At the LAK on r2SCAN geometries level, an O atom (bonded to 4 In; 3.59 Å from the defect) at an O vacancy with one H 3.3 Å away (charge -1; as H on metal; the missing O was bonded to 3 In; the metals nearest to the vacant site are In at 1.4 Å, In at 1.9 Å, In at 2.3 Å, In at 3.1 Å and In at 3.8 Å) in In₂O₃ (amorphous) (remark: such values missed their lab check; a learned potential made the glass; metals trap two of the electrons, and in HSE06 such forms are almost never as stable as charge +1) shows a C_Q(¹⁷O) of 2.34 MHz.
At the RPBE on r2SCAN geometries level, Mg solute in Mo₂C (space group Pbcn, No. 60) (chemical-potential range limited by precipitation of the pure elements or by vacancies forming spontaneously, without other compounds as competing phases) (remark: not checked against measurements) shows an equilibrium interstitial diffusion activation energy Q in the Mo-rich limit, measured from its lowest-energy site of 5.71 eV and an equilibrium interstitial diffusion activation energy Q in the C-rich limit, measured from its lowest-energy site of 5.98 eV.
At the r2SCAN+rVV10 level, an α-In2Se3-type monolayer of AlGaS2Se (S-Al-Se-Ga-S from the bottom) (the polar form is the one with its fourfold metal below, uniform polarization reversal at fixed lattice, starting with the fourfold metal below and sixfold above, s is the path length over all atoms) (remark: not checked against measurements) shows a height of the middle anion above the metals' mean at s = 0.33 Å of 0.30 angstrom, a height of the middle anion above the metals' mean at s = 0.72 Å of 0.27 angstrom, a height of the middle anion above the metals' mean at s = 1.06 Å of 0.24 angstrom, a height of the middle anion above the metals' mean at s = 1.46 Å of 0.17 angstrom, a height of the middle anion above the metals' mean at s = 1.72 Å of 0.12 angstrom and a height of the middle anion above the metals' mean at s = 2.07 Å of 0.04 angstrom.
At the DFT-HSE06 level, Ga on Sb's site next to Ga on Sb's site in zinc-blende GaSb (space group F-43m) (in its lowest form at each charge) (remark: it may have changed its form; not checked against measurements) shows a formation enthalpy change ΔH_f of the defect (q = -2, E_F = E_VBM) at -1.5% hydrostatic volumetric strain of -70 meV, a change in defect formation energy at -2% biaxial strain in the (001) plane, most favorable orientation, charge state -2, Fermi level at the VBM of -478 meV and an E_form(ε = -1%) − E_form(ε = 0), uniaxial σ ∥ [110], q = -2, E_F = E_V, lowest-energy orientation of -257 meV.
At the DFT-HSE06 level, Zn substituting for Al near the a-Al₂O₃/a-InGaZn₄O₇ interface (0.9 Å from interface 2 in a-Al₂O₃, coordinated by 5 O) (remark: one site in one model) shows an integrated spin density in charge state +1 of 0.00 Bohr magnetons, a shortest bond length of the Zn atom, to O, charge state +1 of 1.948 angstrom and a Q(Zn) from IAO analysis, charge state +1 of 1.53 e.
At the r2SCAN+rVV10 level, initially bare tetragonal SrTiO3(001), TiO2-ended, after replacing 5.0 O per nm² by 2 F each (1.21 nm² cell) (remark: a rebuilt layer, which a real surface needn't reach; the slab may be too thin) shows a mean net atomic charge (Bader) before modification, surface Sr that gains 1 added F neighbors of 1.62 e, a mean net atomic charge (Bader) after modification, surface Sr with 1 added F neighbours of 1.63 e, a mean Sr–O back-bond length before modification, for back bonds that stay intact, surface Sr bonded to 1 of the added F of 2.696 angstrom and a ⟨d(Sr–O)⟩ of the intact back bonds after modification for surface Sr bonded to 1 of the added F atoms of 2.717 angstrom.
According to rev-vdW-DF2//r2SCAN+rVV10, the reaction OH(surface) + HF(g) → F(surface) + H2O(g) on Ge(100)-(2×1), with one OH and one H on each dimer, and every OH on the same side of the row, after replacing 1.6 OH per nm² by F (1.28 nm² cell) (remark: r2SCAN+rVV10 missed its lab check on metals) has an average ΔE of reaction over the coverage range from zero to the present coverage of -0.27 eV and an interval-averaged reaction energy (coverage from 0.8/nm² to the current coverage) of -0.26 eV.
According to LAK on r2SCAN geometries, an O atom (bonded to 2 In and 1 Ga; to 3 In and 1 Ga without the defect; 3.86 Å from the defect) at an O vacancy (charge 0; the missing O was bonded to 4 In; nearest metals In at 1.5 Å, In at 1.9 Å, In at 2.4 Å, In at 2.6 Å and In at 3.7 Å) in amorphous InGaZnO_x (In/Ga/Zn molar ratio 10/1/1) (remark: such values missed their lab check; a learned potential made the glass; includes a lasting rearrangement of the glass) has a C_Q(¹⁷O) of 4.83 MHz.
At the DFT-r2SCAN level, the V_Ti–I complex in TiSi₂ (space group Fddd, No. 70) (I with 4 Ti and 10 Si neighbors, one Si leaving its site to form the antisite Si_Ti) shows a d_min(I-Ti) of 2.66 angstrom, a d_min(I-Si) of 2.81 angstrom and a distance from I to the nearest ideal Si lattice site (vacant) of 0.10 angstrom.
According to DFT-HSE06, Ca(Al)-Ca(Al) in w-AlN (charge +1, spin 3/2, about C1 symmetry, nucleus: N with 3 Al at 1.90 to 1.94 Å and 1 Ca at 2.22 Å, 3.82 Å from the atom with the most spin) (remark: the ground state is unsure) has a l = 1 component of the spin population in the atom's PAW sphere of 0.495 electrons.
At the rev-vdW-DF2 level, the band of the bend of OH bonded to Hf and Zr (mixed with the Zr-O stretch of OH bonded to Hf and Zr; the 3rd highest in wavenumber of 3 such; one mode per cell) at the reacting site after the step Zr-O-H* + HfCl4 → Zr-O-HfCl3* + HCl (earlier: ZrCl4 binds at O-H and loses Cl as HCl, then H2O replaces the grafted group's Cl with OH, releasing HCl (three times)) on low-cristobalite SiO₂(101) (single-silanol coverage: 4.9 nm⁻²) (computational cell 1.6 nm² in area) (remark: not checked against measurements; the product may have lower forms) shows an out-of-plane IR intensity per cell of 81 km/mol.
According to RPBE on r2SCAN geometries, the recoil ejection of F from the surface of aluminum (111) (clean starting surface, added fluorine coverage 10.9 nm⁻²) (topmost F, bonded to 1 surface Al atom, initial velocity along the outward normal, 0.83 nm² supercell, T = 0 K) (remark: the same calculation in r2SCAN missed its lab check on differences between elements' cohesive energies) has a rigid dissociation energy for loss of neutral F (no atoms relaxed) of 6.73 eV.
According to ωB97M-V//ωB97X-D3(BJ), the gas-phase ligand exchange Nb(CH3)3Cl2 + BH3 → NbH(CH3)2Cl2 + BH2CH3 (remark: not checked against measurements; part of the path wasn't followed, so the barrier may be higher) has an enthalpy of the singlet transition state relative to the separated reactants at 298 K of 18.0 kJ/mol.
According to harmonic transition-state theory on rev-vdW-DF2, the CCH₂CHCC + O → CCHCHCC + OH reaction with all species adsorbed on Ir(100) (remark: this method missed its lab check on barriers) has a log10 of the site-normalized forward rate constant in s⁻¹ at unit coverages, 200 °C of 0.6, a log10 of the site-normalized forward rate constant in s⁻¹ at unit coverages, 300 °C of 2.8, a log10 of the site-normalized forward rate constant in s⁻¹ at unit coverages, 400 °C of 4.4 and a log10 k_b (s⁻¹ per site, unit coverages) at 300 °C of 1.1.
According to ωB97M-V/SMD//B3LYP-D4, the second TS of hydrolytic Si–Ge bond scission by H2O in aqueous Si(GeH₃)(OH)₂-GeH₃ (a molecular model of SiGe) (4 further explicit waters, in pure water, associative path; at this point: Si-Ge breaks and H transfer) has a Si–Ge(leaving group) Wiberg bond index of 0.20, a charge of the central Si in Knizia's intrinsic atomic orbital scheme of 1.48 e and an intrinsic atomic orbital (IAO) charge of the departing germanium of -0.36 e.
At the rev-vdW-DF2 level, an ordered monolayer of the thiol C6H5F9S (R-SH → RS* + ½ H2, R = 1H,1H,2H,2H-perfluorohexyl) on bare Rh(111) (3.22 molecules per nm², 2 per cell) (remark: not checked against measurements) shows a reaction energy per molecule relative to the uncoated surface and gas-phase molecules (negative = favorable) of -2.41 eV, an areal reaction energy ΔE/A (uncoated surface and gas as reference, ΔE < 0 favorable) of -7.8 eV/nm² and a WF of the uncoated surface of 5.45 eV.
At the ωB97M-V//r2SCAN+rVV10 level, the reaction Hf* + 4 F* + 2 iPrOH(g) → Hf vacancy + HfF2(OiPr)2(g) + 2 HF(g) at a top Hf atom (originally bonded to 6 F; already out on the surface, 6.3 Å from its lattice site) on fluorinated monoclinic HfO2(-111), with 18.3 F per nm² (in a rebuilt form of the surface, 1.31 nm² cell) (remark: r2SCAN+rVV10 missed its lab check on which materials etch; the surface has many rebuilt forms, and lower ones may exist; the surface is metastable, as it has a lower form) shows an overall reaction energy per removed atom of 3.27 eV.
At the DFT-r2SCAN level, Hᵢ-K(Sn) in α-SnO (space group P4/nmm, No. 129) (charge 0, C1 but nearly Cs symmetry, local vibrational mode: the 3rd highest of 3, a bend or wag of H across its bond to O) (remark: the structure may be metastable in r2SCAN) shows a harmonic frequency of 785 cm-1, a harmonic vibrational frequency of the deuterated defect (H → D) of 577 cm-1 and a harmonic LVM frequency with one ¹⁶O located 0.98 Å from the defect H replaced by ¹⁸O of 783 cm-1.
According to r2SCAN molecular dynamics, the recoil ejection of S from the surface of reconstruction of clean monoclinic HfO₂(001) in which S was then put in place of O at 11.4 per nm² (individual trajectory of sulfur recoiling perpendicularly outward from 1.84 Å below the slab's highest atom, initial kinetic energy 10.09 eV, 6 S–Hf bonds to the surface, 0 K, 1.06 nm² cell) has a peak restoring force on S of 3.84 eV/Å, a displacement of S along the outward surface normal at the maximum restoring force of 1.70 angstrom, an exit angle relative to the surface normal as the sulfur breaks free of 61 degrees, a surface-parallel component of the S kinetic energy at escape of 0.55 eV, a slab KE as S clears the surface of 1.70 eV and a maximum slab-atom displacement d_max as the S clears the surface of 0.44 angstrom.
At the HSE06 on r2SCAN geometries level, an O atom (bonded to 2 Ga and 1 Zn at 1.83 to 2.06 Å) in amorphous InGaZnO_x (In/Ga/Zn molar ratio 3/2/1) (quenched structure 7, no defects) (remark: such values missed their lab check; a learned potential made the glass; the sign means little, as η is near 1) shows a C_Q(¹⁷O) of 3.56 MHz.
According to r2SCAN on PBEsol geometries, amorphous Ti45B30N25 (melt-quenched) (remark: some light atoms bonded to each other; a learned potential made the glass) has a N(E_F) of 0.40 states/(eV atom).
According to r2SCAN molecular dynamics, the recoil ejection of F from the surface of initially bare monoclinic ZrO2(-111), then modified (O replaced by 2 F: 0.8 per nm²) (kick along the outward normal to the F atom, which has 2 F-Zr bonds to the surface and lies 0.18 Å below the highest atom, 1.33 nm² cell at 0 K, one trajectory after a recoil of 8.194 eV) (remark: the fragment may still share charge with the slab where its flight was stopped) has a change in potential energy ΔU at t = 6.01 fs of 0.88 eV, a change in potential energy ΔU at t = 12.57 fs of 2.33 eV, a change in potential energy ΔU at t = 18.66 fs of 3.38 eV, a change in potential energy ΔU at t = 26.87 fs of 4.35 eV, a change in potential energy ΔU at t = 36.12 fs of 5.06 eV and a change in potential energy ΔU at t = 44.61 fs of 5.48 eV.
At the DFT-r2SCAN level, vacancy-compensated Ga-doped ZrO₂ in the antipolar Pbca structure, 6.25% Ga on cation sites, 1.56% V_O on O sites (epitaxially strained to the (111) plane of the polar phase at +2% biaxial strain, in its own lowest-energy orientation, single Zr₃₀Ga₂O₆₃ SQS) (remark: not checked against measurements) shows a total energy relative to the ferroelectric orthorhombic (Pca2_1) film of 18.5 meV per formula unit.
At the DFT-r2SCAN level, Hᵢ-Mg(Al) in rhombohedral LaAlO₃ (space group R-3c, No. 167) (charge 0, C1 symmetry, local vibrational mode: the highest of 4, mainly a stretch of O-H) (remark: may depend on the cell's size and k-points; rough, as the stretch pulls hard on its neighbours) shows a harmonic frequency of 3150 cm-1, a harmonic vibrational frequency of the deuterated defect (H → D) of 2302 cm-1 and a harmonic LVM frequency with one ¹⁶O located 0.99 Å from the defect H replaced by ¹⁸O of 3139 cm-1.
According to PBEsol (partly with r2SCAN force constants) + T-matrix and Boltzmann transport, a Pᵢ center in beta-Si₃N₄ (q = +2, S = 1/2, no electron-phonon scattering, defect density 1e20 cm⁻³, orientational average) (remark: the same calculation in r2SCAN missed its lab check on dopants that give free carriers; the defect's scattering is probably a little low; leaves out scattering by the defect's spin or reorientation; this method makes the pure crystal's conductivity far too high) has a κ_lat at 300 K with defect-induced IFC changes alone (defect mass set to zero) of 102 W/(m K).
At the HSE06 on r2SCAN+rVV10 geometries level, Ca,Ta-codoped polar orthorhombic Hf₀.₅Zr₀.₅O₂ (Pca2₁) with 6.25% Ca and 12.5% Ta on the cation sites (zero stress, one Hf₁₃Zr₁₃Ta₄Ca₂O₆₄ special quasirandom structure (SQS)) (remark: not checked against measurements) shows a calculated band gap (counting any defect levels) of 5.1 eV.
At the DFT-PBEsol level, Hf₀.₅Zr₀.₅O₂ (polar orthorhombic Pca2₁) doped with Ca on 6.25% of the cation sublattice and charge-balanced by vacancies on 3.12% of O sites (film orientation (111), biaxial strain -2%, one Hf₁₅Zr₁₅Ca₂O₆₂ SQS, switching path: uniform, polar ↔ spacer layer swap) (remark: the same calculation in r2SCAN+rVV10 missed its lab check; real films switch at far lower fields) shows an intrinsic switching field from the maximum slope of the energy path, forward of 9.1 MV/cm and a backward-switching intrinsic E_c, from the steepest gradient of the energy–polarization path of 3.3 MV/cm.
According to DFT-PBEsol, Ge at the Σ17 (410)[001] symmetric tilt grain boundary in fcc Cu (one solute atom per 0.79 nm²) (remark: only its sign in r2SCAN was checked against measurements) has a change in ideal work of separation per segregant atom, Rice-Wang thermodynamic model, segregant remaining at its as-fractured site (negative if embrittling) of -0.46 eV.
According to r2SCAN-D4/SMD//B3LYP-D4, the H₂F₃⁻-induced splitting of the Si–N bond of the water-solvated silicon nitride cluster Si(NH₂)(OH)₂-NH₂ (3 additional explicit waters, etchant concentration 1 mol/L, associative mechanism, alternative to the lowest-energy path located) (remark: this method missed its lab check; ωB97M-V's Si-N barriers are far below those from measured etch rates) has a Gibbs free energy of activation ΔG‡ at 25 °C for the greatest climb from the reactants or any previously reached minimum of 36.4 kJ/mol.
At the DFT-r2SCAN level, Ti₂N (space group P4₂/mnm, No. 136) (anti-rutile-type structure) shows a length of lattice vector a of 4.935 angstrom and a c of 3.022 angstrom. Experimentally, Ti2N (P42/mnm) has a = 4.94, c = 3.03 Å (ε, tetragonal).
According to r2SCAN+rVV10, an isolated Os adatom on Zn(0001) has a d_TS(ad–Zn), shortest, lowest-barrier hop of 2.39 angstrom, an adatom height at the transition state of the easiest hop, relative to the clean surface's outermost atom of 1.67 angstrom, an atoms-in-molecules (AIM) charge at the saddle point of the minimum-barrier hop of -0.53 e and an abs(μ_spin) on the adatom (Hirshfeld, easiest-hop saddle) of 1.75 Bohr magnetons.
According to HSE06 (partly with r2SCAN force constants) + T-matrix and Boltzmann transport, a Mnᵢ center in alpha-Al₂O₃ (charge state +3, 2 unpaired electrons, free-carrier scattering neglected, defect concentration 1 × 10²⁰ cm⁻³, directionally averaged) (remark: the same calculation in r2SCAN missed its lab check on dopants that give free carriers; the defect's scattering is probably a little low; leaves out scattering by the defect's spin or reorientation) has a k_L (T = 300 K, boundary scattering length 20 nm) of 9.74 W/(m K), a k_L (T = 300 K, boundary scattering length 100 nm) of 15.1 W/(m K) and a k_L (T = 300 K, boundary scattering length 1000 nm) of 22.4 W/(m K).